DFT results

| Compound | System | Functional | Remark | Mean Cl-Si ICOHP (added Cl bonded to 1 Si) [eV] | Mean Cl-Si bond order ICOBI (added Cl bonded to 1 Si) |
|---|---|---|---|---|---|
| initially clean Si(100)-p(2×2) with buckled dimers after adsorption of 0.8 HCl molecules per nm² | 1.18 nm² cell | r2SCAN+rVV10 | from a provisional projection | -6.95 | 0.88 |
| α-quartz SiO2(0001) with 9.7 geminal silanols per nm², after replacing 3.5 OH per nm² by Cl | 1.44 nm² cell | r2SCAN+rVV10 | from a provisional projection | -8.14 | 0.89 |
| (10-10)-oriented β-phase Si3N4 with 3 Cl in place of each of 3.0 N atoms per nm² of its originally bare surface | 1.32 nm² cell | r2SCAN+rVV10 | a rebuilt layer, which a real surface needn't reach; from a provisional projection; this coverage is unstable against its neighbours, or a lower structure was missed | -7.97 | 0.91 |